When BaTe2S (P-421m) is calculated with PBEsol (remark: doubtful: the cell and its end members may not have kept one structure), the energy of mixing from BaTe3 and BaS3 in the P-421m structure is 141.7 meV/atom.